| compound | symmetry | system | functional | remark | result |
|---|---|---|---|---|---|
| monoclinic BiRuSe | P2$_{1}$/c, No. 14 | holes | r2SCAN + spin-orbit coupling | The undoped crystal's own electrons and holes change the coefficient by 10 μV/K or more up to 10¹⁹ per cm³ at 600 K and up to 10²⁰ at 900 K, and the second set's often at heavier doping and lower temperature too. Those values, of which some even have their sign reversed, hang on the gap, and on giving electrons and holes the same relaxation time. r2SCAN usually makes a gap too narrow. HSE06 gives these bands a gap of 0.80 eV | peak τ-scaled power factor σS²/τ at 300 K under the constraint abs(S) ≥ 100 μV K⁻¹ 16 ×10¹⁰ W/(m K² s) |
| monoclinic BaMg$_{2}$Ga$_{2}$N$_{4}$ | Cm, No. 8 | - | r²SCAN | signs depend on the cell's orientation | ionic Pockels tensor component r$_{31}$^ion -1.20 pm/V; ionic Pockels tensor component r$_{62}$^ion 0.97 pm/V; ionic Pockels tensor component r$_{33}$^ion 1.11 pm/V; ionic Pockels tensor component r$_{53}$^ion -0.92 pm/V; ionic Pockels tensor component r$_{11}$^ion -0.95 pm/V; ionic Pockels tensor component r$_{21}$^ion 0.20 pm/V |
| monoclinic Ag$_{2}$CuFeO$_{4}$ | P2/m, No. 10 | - | r2SCAN+U and HSE06 | - | static ε$_{r}$ 14 |
| orthorhombic Ca$_{5}$Te$_{4}$Se | Immm, No. 71 | holes | HSE06 + spin-orbit coupling | - | largest ratio of power factor to scattering time at 300 K 4.2 ×10¹⁰ W/(m K² s); largest ratio of power factor to scattering time at 600 K 12 ×10¹⁰ W/(m K² s); largest ratio of power factor to scattering time at 900 K 20 ×10¹⁰ W/(m K² s) |
| Ca2ZnPN | P21/m | - | r²SCAN | - | ε$_{inf}$ 7.29; ionic contribution to the dielectric constant 8.79; RI 2.70; linear birefringence 0.323; normal-incidence reflectance below the band gap 0.211; electronic polarizability 15.1 Å³ per formula unit |
| monoclinic CaBiCuSe$_{3}$ | P2$_{1}$/m, No. 11 | - | r2SCAN and r2SCAN+rVV10 | - | highest LO frequency of the IR-active modes 214 cm-1 |
| monoclinic Bi$_{3}$AsS$_{3}$ | P2$_{1}$/m, No. 11 | holes | r2SCAN + spin-orbit coupling | The undoped crystal's own electrons and holes change the coefficient by 10 μV/K or more up to 10¹⁹ per cm³ at 300 K, up to 10²⁰ at 600 K and up to 10²⁰ at 900 K, and the second set's often at heavier doping and lower temperature too. Those values hang on the gap, and on giving electrons and holes the same relaxation time. r2SCAN usually makes a gap too narrow. HSE06 gives these bands a gap of 0.05 eV | thermopower at 300 K for a doping level of 1e+18 cm⁻³ 88 μV K⁻¹; thermopower at 300 K for a doping level of 1e+19 cm⁻³ 199 μV K⁻¹; thermopower at 300 K for a doping level of 1e+20 cm⁻³ 91 μV K⁻¹; thermopower at 300 K for a doping level of 1e+21 cm⁻³ 35 μV K⁻¹ |
| Sr2ZnN2 | I4/mmm | electrons | HSE06 + spin-orbit coupling | - | thermopower at 300 K for a doping level of 1e+18 cm⁻³ -376 μV K⁻¹; thermopower at 300 K for a doping level of 1e+19 cm⁻³ -189 μV K⁻¹; thermopower at 300 K for a doping level of 1e+20 cm⁻³ -76 μV K⁻¹; thermopower at 300 K for a doping level of 1e+21 cm⁻³ -77 μV K⁻¹ |
| rhombohedral Zr$_{3}$Al$_{4}$C$_{6}$ | R$\bar{3}$m, No. 166 | holes | HSE06 + spin-orbit coupling | - | thermopower at 900 K for a doping level of 1e+18 cm⁻³ -1 μV K⁻¹; thermopower at 900 K for a doping level of 1e+19 cm⁻³ -1 μV K⁻¹; thermopower at 900 K for a doping level of 1e+20 cm⁻³ -1 μV K⁻¹; thermopower at 900 K for a doping level of 1e+21 cm⁻³ 2 μV K⁻¹ |
| monoclinic Ba$_{3}$Ga$_{4}$Si$_{2}$ | C2/m, No. 12 | - | r²SCAN | - | superconducting pairing gap 0.40 meV; superconducting gap spread 31 %; λ$_{L}$ 100 nm; ξ 110 nm; electronic specific heat coefficient γ including electron-phonon enhancement 16 mJ/(K² mol of formula units); Fermi-level density of states g(E$_{F}$) summed over spin 0.46 per eV per atom |
| monoclinic RbCoCrF$_{6}$ | C2/m, No. 12 | - | r2SCAN+U | has imaginary modes | phonon ω$_{min}$ (imaginary modes negative) -46 cm-1; phonon cutoff frequency 643 cm-1; maximum longitudinal phonon frequency at the Gamma point 623 cm-1 |
| beta-arsenic tritelluride | R$\bar{3}$m, No. 166 | holes | r2SCAN + spin-orbit coupling | The undoped crystal's own electrons and holes change the coefficient by 10 μV/K or more up to 10¹⁸ per cm³ at 300 K, up to 10¹⁹ at 600 K and up to 10²⁰ at 900 K, and the second set's often at heavier doping and lower temperature too. Those values, of which some even have their sign reversed, hang on the gap, and on giving electrons and holes the same relaxation time. r2SCAN usually makes a gap too narrow. HSE06 gives these bands a gap of 0.38 eV | thermopower at 300 K for a doping level of 1e+18 cm⁻³ 414 μV K⁻¹; thermopower at 300 K for a doping level of 1e+19 cm⁻³ 257 μV K⁻¹; thermopower at 300 K for a doping level of 1e+20 cm⁻³ 108 μV K⁻¹; thermopower at 300 K for a doping level of 1e+21 cm⁻³ 48 μV K⁻¹ |
| triclinic ZnS$_{2}$O$_{7}$ (zinc disulfate) | P$\bar{1}$, No. 2 | - | r²SCAN | - | Froehlich coupling parameter of the electron polaron 2.98; polaron binding energy E$_{pol}$ (electron) 165 meV; polaron-renormalized electron effective mass 1.0 m_0; average longitudinal optical (LO) phonon energy 53 meV |
| monoclinic SrMgB$_{2}$O$_{5}$ | P2$_{1}$/c, No. 14 | - | r²SCAN | - | ε$_{inf}$ 2.76; ionic contribution to the dielectric constant 5.17; RI 1.66; linear birefringence 0.080; normal-incidence reflectance below the band gap 0.062; electronic polarizability 8.95 Å³ per formula unit |
| monoclinic MnAl$_{2}$Se$_{2}$S$_{2}$ | C2, No. 5 | - | r2SCAN and HSE06 | - | effective e$_{33}$ along the optimum direction 0.17 C/m2; maximum d$_{33}$ over all directions 2.8 pC/N; largest shear component of the piezoelectric strain tensor 7.3 pC/N; absolute value of the hydrostatic piezoelectric charge coefficient 0.1 pC/N; maximum longitudinal piezoelectric voltage coefficient 42.6 mV m/N; largest squared thickness coupling factor 0.5 % |
| hexagonal Sr$_{2}$Zn$_{2}$Sb$_{2}$O | P6$_{3}$/mmc, No. 194 | conduction-band electrons | HSE06 + spin-orbit coupling | - | thermopower at 900 K for a doping level of 1e+18 cm⁻³ -596 μV K⁻¹; thermopower at 900 K for a doping level of 1e+19 cm⁻³ -420 μV K⁻¹; thermopower at 900 K for a doping level of 1e+20 cm⁻³ -228 μV K⁻¹; thermopower at 900 K for a doping level of 1e+21 cm⁻³ -74 μV K⁻¹ |
| Sr6CdZr(BO3)6 | R-3 | - | r²SCAN | - | vibrational frequency with the highest IR intensity 1158 cm-1; infrared intensity I$_{IR}$ of the strongest IR-active phonon 7517 km/mol; summed IR intensity ΣI_IR 25718 km/mol; highest LO frequency of the IR-active modes 1373 cm-1 |
| MgHg2Te3 | Cmc21 | - | HSE06 + spin-orbit coupling | - | a-axis electrical conductivity per relaxation time σ/τ of the undoped material at 600 K 0.00088 ×10¹⁸ per Ω m s; a-axis electrical conductivity per relaxation time σ/τ of the undoped material at 900 K 0.024 ×10¹⁸ per Ω m s; intrinsic σ/τ along b at 600 K 0.00091 ×10¹⁸ per Ω m s; intrinsic σ/τ along b at 900 K 0.024 ×10¹⁸ per Ω m s; σ$_{c}$/τ (undoped, 600 K) 0.00097 ×10¹⁸ per Ω m s; σ$_{c}$/τ (undoped, 900 K) 0.027 ×10¹⁸ per Ω m s |
| trigonal Ba$_{2}$H$_{3}$Br | P$\bar{3}$m1, No. 164 | - | r²SCAN | - | Ba–H nearest-neighbor distance 2.60 Å; H–H nearest-neighbor distance 2.82 Å; Ba–Br nearest-neighbor distance 3.46 Å |
| monoclinic Ca$_{6}$S$_{5}$ | C2/m, No. 12 | at T = 600 K | r2SCAN+rVV10 | - | phonon frequency below which 50% of the heat is carried 82 cm-1; phonon frequency below which 90% of the heat is carried 180 cm-1 |
| hexagonal Y₃MnAlS₇ | P6₃ | T = 300 K | r²SCAN | - | 50% quantile of the κ$_{L}$-weighted phonon frequency distribution for a 100 nm grain size 49 cm-1; 90% quantile of the κ$_{L}$-weighted phonon frequency distribution for a 100 nm grain size 128 cm-1 |
| orthorhombic LaSb$_{3}$O$_{9}$ | Cmcm, No. 63 | conduction-band electrons | r2SCAN + spin-orbit coupling | - | largest ratio of power factor to scattering time at 300 K 2.5 ×10¹⁰ W/(m K² s); largest ratio of power factor to scattering time at 600 K 7.2 ×10¹⁰ W/(m K² s); largest ratio of power factor to scattering time at 900 K 13 ×10¹⁰ W/(m K² s) |
| triclinic AgMg(CO$_{3}$)$_{2}$ | P$\bar{1}$, No. 2 | - | r²SCAN | - | specific isochoric heat capacity c$_{v}$ at T = 298 K 0.616 J g⁻¹ K⁻¹ |
| WTe2 | Pmn21 | at 600 K | r2SCAN+rVV10 | - | median group velocity of heat-carrying phonons along the direction of highest thermal conductivity 1.9 km s⁻¹; median lifetime of heat-carrying phonons along the direction of highest thermal conductivity 10 ps |